Compound; Symmetry; Case; Functional; Result
PtPdAg14; Amm2; neutral Ag vacancy (site 5 of 7), 32-atom cell; GGA-PBEsol; density of states within about 0.4 eV of the Fermi energy 0.323 states/eV per atom
ScSbS2; C2/c; -; GGA-PBEsol; "density of states within about 0.4 eV of the Fermi energy 0.182 states/eV per atom; highest Γ-point phonon frequency of the simulation cell 360.2 cm^-1"
hexagonal ditungsten nitride; P6_3/mmc; O_N defect, 1 in 8; r²SCAN; density of states within about 0.4 eV of the Fermi energy 0.530 states/eV per atom
rhombohedral IrPd2AgO6; R3; -; MS1; density of states within about 0.4 eV of the Fermi energy 0.561 states/eV per atom